Calculated properties

| crystal | space group | case | theory | remark | formation enthalpy [eV] |
|---|---|---|---|---|---|
| VCrMnGe (vanadium chromium manganese germanide) | F-43m | neutral antisite vanadium on the Mn sublattice, relative to the pure elements, supercell of 32 atoms | PET-OMat-S (machine-learned potential) | - | 0.4 |
| RbIrPoO6 | P312 | neutral Cu_i center, relative to the pure elements, supercell of 27 atoms | PBEsol | - | 1.7 |
| Ca4Mg | Cc | neutral N interstitial, 30-atom cell, Ca-rich | SOGGA | doubtful: it includes the strain energy of another functional's geometry | -2.0 |
| Hf4InGeN2 | P-6m2 | neutral V_N center, relative to the pure elements, supercell of 32 atoms | vdW-DF3-opt2 | doubtful: it includes the strain energy of another functional's geometry | 4.4 |
| Nb2Co3Cu intermetallic | R-3m | neutral Cu_Nb center, relative to the pure elements, supercell of 24 atoms | optB86b-vdW | doubtful: it includes the strain energy of another functional's geometry | 0.7 |
| YZr2Cu9 intermetallic | R-3m | neutral Y_Zr center, relative to the pure elements, supercell of 36 atoms | MS0 | doubtful: it includes the strain energy of another functional's geometry | 0.0 |
| Y4BiAs2Se | P2/m | neutral As vacancy (site 1 of 2), 32-atom cell, from the pure elements | r2SCAN+D3(BJ)-ATM | - | 4.5 |
| Ag6InSn intermetallic | P-6m2 | neutral Sn_Ag center (site 1 of 2), relative to the pure elements, supercell of 24 atoms | r2SCAN | doubtful | 0.8 |
| Hf2NiAl3 intermetallic | P63/mmc | neutral Al_Ni center, relative to the pure elements, supercell of 36 atoms | SCAN+rVV10 | doubtful: it includes the strain energy of another functional's geometry | 0.4 |
| IrNi3Si4 (iridium nickel silicide) | R3 | neutral V_Si center (next to 2 Ir, 5 Ni and 6 Si), relative to the pure elements, supercell of 32 atoms | HSE06 | doubtful: it includes the strain energy of another functional's geometry | -0.2 |
| rock-salt LaS | - | neutral V_S center, sulfur-rich, 32 atoms/cell | r2SCAN+SOC | doubtful: it includes the strain energy of another functional's geometry | 5.3 |
| LaPSe | Pnma | neutral V_La center, relative to the pure elements, supercell of 24 atoms | LDA | doubtful: it includes the strain energy of another functional's geometry | 7.2 |
| Ag11CuSn3Sb (silver copper tin antimonide) | Pmm2 | neutral Sb_Ag center (site 5 of 6), relative to the pure elements, supercell of 32 atoms | SevenNet-l3i5 (machine-learned potential) | - | 0.7 |
| VTe4 (vanadium telluride) | Cccm | neutral v_V center, vanadium-rich, 30 atoms/cell | LDA | doubtful: it includes the strain energy of another functional's geometry | 1.6 |
| Co6NiSi7 | C2/m | neutral Co vacancy (site 1 of 3), 28-atom cell, from the pure elements | PET-OMat-S (machine-learned potential) | - | 0.8 |
| terlinguaite (Hg2OCl) | - | neutral V_Hg center (5-fold site), relative to the pure elements, supercell of 32 atoms | r2SCAN | - | 2.5 |
| In3GaP2Sb2 | Pm | neutral In vacancy (site 1 of 3), 32-atom cell, from the pure elements | mBEEF | doubtful: it includes the strain energy of another functional's geometry | 1.9 |
| Sn2SSe3 | P3m1 | neutral V_S center (site 1 of 2), relative to the pure elements, supercell of 36 atoms | SOGGA | doubtful: it includes the strain energy of another functional's geometry | 1.2 |
| RuNiGaAl | Pmmm | neutral Ru-on-Ni antisite, 32-atom cell, from the pure elements | PET-OMat-S (machine-learned potential) | - | 0.1 |
| Ca2MnO4 | Cmce | neutral O vacancy (6-fold site), 28-atom cell, from the pure elements | r2SCAN+rVV10 | not the ground state; doubtful: it includes the strain energy of another functional's geometry | 4.3 |
| Hf4ZrSSe9 | P3m1 | neutral Zr_Hf center (site 3 of 4), relative to the pure elements, supercell of 45 atoms | SCAN+rVV10 | doubtful: it includes the strain energy of another functional's geometry | -0.2 |
| Zr2FeAl3 intermetallic | R-3m | neutral Al_Zr center, relative to the pure elements, supercell of 24 atoms | r2SCAN | - | 1.1 |
| B6P3AsSb2 | Cm | neutral As_B center (next to 1 P), relative to the pure elements, supercell of 36 atoms | r2SCAN+SOC | - | 3.7 |
| CrPd14Te (chromium palladium telluride) | P4/mmm | neutral Te_Pd center (site 1 of 5), relative to the pure elements, supercell of 32 atoms | rMS-RPBEl | doubtful: it includes the strain energy of another functional's geometry | -1.1 |